Calculations on a free-standing (101) film of 6 cation layers cut from tetragonal (P42/nmc) HfO2 (indexed on a 3.6 × 3.6 × 5.2 Å cell, bare, doped with 1 Al for Hf and 1 interstitial H per 45 Å² cell, dopants in the second cation layer) with LDA on r2SCAN+rVV10 geometries (remark: the same calculation in r2SCAN+rVV10 missed its lab check; the doped film is only metastable; the doped film is only metastable with the dopants in the middle) yield a segregation energy from the film's middle (negative if favorable) of -0.342 eV per Al.
With PBEsol on r2SCAN+rVV10 geometries, we obtain for a freestanding (101)-oriented tetragonal ZrO2 (P42/nmc) thin film with a thickness of 6 cation layers (indexed with a = 3.6 Å, b = 3.6 Å, c = 5.2 Å, no adsorbates, Al-doped in the second cation layer, 2 Al on Zr sites and 1 O vacancy per 45 Å² cell) (remark: the same calculation in r2SCAN+rVV10 missed its lab check; the doped film is only metastable with the dopants in the middle) a segregation energy from the film's middle (negative if favorable) of -0.504 eV per Al.